First-principles data

[r2SCAN+U] Sr3TiVO7 (space group I4mm, No. 107), neutral Sr vacancy, Wyckoff 2a, (x, y, z) = (0, 0, 0.36), Sr-rich chemical potentials: ΔE_f = 5.0 eV
[DFT (r2SCAN)] CsAlF4 (space group P-62m, No. 189), neutral F vacancy, 6k site at (0.16, 0.74, 0.5), F-rich conditions: ΔE_f = 6.9 eV
[DFT (r2SCAN)] SrAl4O7 (space group C2/c, No. 15), neutral Al vacancy, 8f (0.12, 0.44, 0.77), under aluminum-rich growth conditions: ΔE_f = 12.6 eV
[DFT (r2SCAN)] BaRuO4 (space group P2_1/c, No. 14), neutral O vacancy, Wyckoff 4e, x = 0.4, y = 0.23, z = 0.13, oxygen-rich growth conditions: ΔE_f = 2.2 eV
[DFT (r2SCAN)] B2 PdCu, neutral Pd vacancy, at the Pd-rich extreme: ΔE_f = 1.4 eV
[DFT (r2SCAN)] Cu2CdSiS4 (space group Pmn2_1, No. 31), neutral S vacancy, Wyckoff 2a, (x, y, z) = (0, 0.71, 0.34), S-rich chemical potentials: ΔE_f = 2.8 eV
[r2SCAN+U] β-CrPO4, neutral Cr vacancy, at the Cr-rich extreme: ΔE_f = 9.3 eV
[DFT (r2SCAN)] SrIrIn4 (space group Pmma), neutral Ir vacancy, Ir-rich: ΔE_f = 1.4 eV
[r2SCAN+U] calcite-type CoCO3, neutral Co vacancy, at the Co-rich extreme: ΔE_f = 5.2 eV
[DFT (r2SCAN)] LaRh3 (space group R-3m, No. 166), neutral La vacancy, 6c position, (x, y, z) = (0, 0, 0.14), lanthanum-rich environment: ΔE_f = 4.0 eV
[DFT (r2SCAN)] MnP-type ZrTe, neutral Zr vacancy, at the Zr-rich extreme: ΔE_f = 1.2 eV
[r2SCAN+rVV10] ordered InAs0.5P0.5 (space group P-4m2, No. 115), neutral P vacancy, at the P-rich extreme: ΔE_f = 3.0 eV
[r2SCAN+U] Ti8O15 (space group P-1, No. 2), neutral O vacancy, O-rich chemical potentials, position 2i, (x, y, z) = (0.43, 0.65, 0.52): ΔE_f = 5.3 eV
[DFT (r2SCAN)] CuInGeS4 (space group I-4, No. 82), neutral Cu vacancy, at the Cu-rich extreme: ΔE_f = 1.2 eV
[DFT (r2SCAN)] CsPO2F2 (space group Pnma, No. 62), neutral P vacancy, at the P-rich extreme: ΔE_f = 10.9 eV
[DFT (r2SCAN)] CuAu-I-type MnPd, neutral Pd vacancy, at the Pd-rich extreme: ΔE_f = 2.3 eV
[DFT (r2SCAN)] SrBi6V4O20 (space group P-1, No. 2), neutral Bi vacancy, Bi-rich chemical potentials, position 2i, (x, y, z) = (0.2, 0.71, 0.67): ΔE_f = 6.3 eV
[DFT (r2SCAN)] ordered GaAs0.25P0.75 (space group P-43m, No. 215), neutral Ga vacancy, at the Ga-rich extreme: ΔE_f = 4.5 eV
[DFT (r2SCAN)] Ca3Gd4O9 (space group R3, No. 146), neutral O vacancy, 9b site (0.04, 0.71, 0.48), under O-rich conditions (remark: Another defect let the crystal relax to a form that is 2 meV per atom lower, so the crystal is unstable at 0 K, and these numbers are for the undistorted form): ΔE_f = 6.3 eV
[DFT (r2SCAN)] Mg2Ir3Sb (space group P-3m1, No. 164), neutral Sb vacancy, at the Sb-rich extreme (remark: ends as Ir on Sb's site beside a vacancy of Ir): ΔE_f = 1.4 eV
[DFT (r2SCAN)] TlCuPO4 (space group C2/c, No. 15), neutral O vacancy, 8f (0.09, 0.14, 0.66), under oxygen-rich growth conditions: ΔE_f = 4.0 eV
[DFT (r2SCAN)] Bi6O8S (space group R-3), neutral S vacancy, S-rich: ΔE_f = 3.1 eV
[DFT (r2SCAN)] Au2TiAl (space group Fm-3m, No. 225), neutral Ti vacancy, at the Ti-rich extreme: ΔE_f = 0.9 eV
[DFT (r2SCAN)] Ba3Sc4O9 (space group R-3m), neutral Ba vacancy, site 6c at 0 0 0.42, Ba-rich: ΔE_f = 8.1 eV
[DFT (r2SCAN)] Zr2Ni2In (space group P4/mbm, No. 127), neutral Zr vacancy, at the Zr-rich extreme: ΔE_f = 3.8 eV
[DFT (r2SCAN)] cubic perovskite BaNbO3, neutral Nb vacancy, at the Nb-rich extreme: ΔE_f = 1.7 eV
[DFT (r2SCAN)] orthorhombic RuTe2, neutral Te vacancy, at the Te-rich extreme: ΔE_f = 3.6 eV
[DFT (r2SCAN)] marcasite FeS2, neutral S vacancy, at the S-rich extreme: ΔE_f = 3.2 eV
[DFT (r2SCAN)] Zr2CoSi2 (space group C2/m, No. 12), neutral Zr vacancy, Zr-rich chemical potentials, position 4i, (x, y, z) = (0.0, 0, 0.17): ΔE_f = 4.1 eV
[DFT (r2SCAN)] Ti3B4 (space group Immm), neutral Ti vacancy, site 4j at 0.5 0 0.19, Ti-rich: ΔE_f = 5.1 eV
[DFT (r2SCAN)] L10 FePt, neutral Fe vacancy, at the Fe-rich extreme: ΔE_f = 1.5 eV
[DFT (r2SCAN)] CoNiSi4 (space group P4/mmm, No. 123), neutral Ni vacancy, at the Ni-rich extreme: ΔE_f = 2.6 eV